[PBE] TiSeTe, 2D slab (remark: doubtful): E_vac − E_F = 4.82 eV